compound & system & functional & average volume per atom [A^3/atom] \\
\hline
alpha-CO & under 2 GPa & PET-OMAD-S+D3(BJ) (machine-learned potential) & 15.8 \\